DFT results

Formula  Symmetry  experimental value  Theory  Energy of formation [eV per atom]
monoclinic La₂CoCrO₆  P2₁/c  -  r2SCAN  -2.87
orthorhombic TaNiP  Pnma  -  PBE  -0.77
monoclinic Sr₂(HSO₄)₂(SO₄)  C2/c  -  r2SCAN+rVV10  -2.00
AlAs  -  formation enthalpy = -27.8 kcal/mol, or -0.603 eV/atom (298 K)  HSEsol  -0.61
monoclinic Sr₄Sn₃VO₁₂  P2₁/m  -  r2SCAN+U  -2.65
MgZnGe2P4  I-4  -  r2SCANh  -0.34
Co3FeGaSe6  P63  -  r2SCAN  -0.37
orthorhombic LuAlCl₆  Pnn2  -  r2SCAN+rVV10  -2.19
orthorhombic Ba₄Fe₄O₁₁  Cmmm  -  r2SCAN+U  -2.26
monoclinic Na₂CaTiO₄  P2₁/m  -  r2SCAN+U  -2.69
KBeSbF6  P21  -  r2SCAN  -2.96
hexagonal CaCdPb  P6̄2m  -  r2SCAN  -0.51